DFT results

At the HSE06 (partly with r²SCAN force constants) + T-matrix and Boltzmann transport level, manganese replacing zinc (Mn_Zn) in ZnInGaO4 (IGZO) (R3m, no. 160) (ordered model, charge +1, 4 unpaired electrons, no free-carrier scattering, 1e20 defects/cm³) (remark: the same calculation in r2SCAN missed its lab check on dopants that give free carriers; the defect's scattering is probably a little low; leaves out scattering by the defect's spin or reorientation; the real, disordered material conducts heat much less well) shows a mean phonon-defect scattering rate (0.5 THz) of 0.011 ns⁻¹, a mean phonon-defect scattering rate (1 THz) of 0.18 ns⁻¹, a mean phonon-defect scattering rate (1.5 THz) of 1.1 ns⁻¹, a mean phonon-defect scattering rate (2 THz) of 3.0 ns⁻¹, a mean phonon-defect scattering rate (3 THz) of 48 ns⁻¹ and a mean phonon-defect scattering rate (4 THz) of 33 ns⁻¹.